First-principles data

Formula	Symmetry	Case	Functional	Remark	Vacuum work function [eV]
AlZnPtRu(110)	F-43m, No. 216	4.2 Å thick layer	rev-vdW-DF2	-	5.0
Y2PTe(11-20)	R-3m, No. 166	6.1 Å thick layer	HSE	-	3.2
Ga4Ag5(110)	I4/mmm, No. 139	14.0 Å thick layer	GGA-PBEsol	-	4.4
Ru2RhNi2Al5	P4mm	(110) surface, 4.2 Å film	vdW-DF-C09	-	4.7
Pt2Hf	-	(101) film, ~13 Å thick ({301} of the parent tetragonal lattice), outermost Pt replaced by Ni	HISS+SOC	-	4.2
potassium hexachloroniobate(IV)	P-3m1, No. 164	(10-10) surface, 11.9 Å thick layer	r²SCAN	-	3.7
Pb3Yb(111)	Pm-3m, No. 221	8.3 Å thick layer	r²SCAN+SOC	-	3.7
La3CrAl3Ge2	P-62m	(10-10) surface, 6.2 Å film	HSE	-	2.7
TaTi(001)	P4/nmm, No. 129	12.9 Å thick layer	GGA-PBEsol	-	3.4
YbCu2Si2	I4/mmm	(100) surface, 5.9 Å film	HISS	-	4.2
Mo4W4Ta	-	(100) film, thickness ≈ 10 Å, indices referred to the ordered cell, Cr substituted for the outermost Mo	r²SCAN	-	3.9
BaSr4Ca	P4/mmm	(110) surface, 6.7 Å film	GGA-PBEsol	doubtful: the cells may differ in a second way, such as a distortion that only some of them made, so their differences needn't come from the stated change	2.5
Ga4V2Hf(101)	I4/mmm, No. 139	8.0 Å thick layer	r²SCAN	-	4.7
ScRhAu2	I4/mmm	(100) surface, 3.9 Å film	GGA-PBEsol	-	4.3
Co3CsO6(100)	C2/m, No. 12	9.4 Å thick layer	GGA-PBEsol	-	5.2
Al3Zr2	-	(110) film, around 9 Å thick, {210} surface in the parent cubic setting, substitutional Zn on the outermost Al sites	r²SCAN	-	3.4
Ti3In2	-	(10-11) film, about 8 Å thick ({411} on the underlying cubic axes), with Tl for the outermost In	r²SCAN	doubtful	4.2
Ag3MnS4(100)	I-42m, No. 121	14.0 Å thick layer	GGA-PBEsol	-	5.6
TlSe-type GaInSe2(100)	-	8.1 Å thick layer	r²SCAN+SOC	-	5.1
RhCu2Se4(001)	P2/m, No. 10	11.4 Å thick layer	HSE	-	5.4
Ru4PdSi5	P4/mmm	(110) surface, 6.2 Å film	HSE	-	4.9
Cu2Sb3(10-11)	R-3c, No. 167	5.6 Å thick layer	HSE	-	4.6
YTe2(100)	P4/nmm, No. 129	11.0 Å thick layer	HSE12s	-	5.7
Y5SiSe5(100)	C2/m, No. 12	12.1 Å thick layer	LDA	-	3.7